Calculated properties

The band of the skeletal bend at CH bonded to two C and Hf (mixed with the bend of CH bonded to two C and Hf; 2 modes per cell) at the reacting site after the step N-H* + Hf(MeCp)2Me(OMe) → N-Hf(MeCp)2(OMe)* + CH4 on β-Si3N4(0001) with 6.0 NH2 and 6.0 NH per nm² (1.5 nm² cell) was studied in DFT (PBEsol) (remark: not checked against measurements; the product may have lower forms; rough, from few k-points), where its IR band intensity per simulation cell (sum over both field directions parallel to the surface) equals 11 km/mol.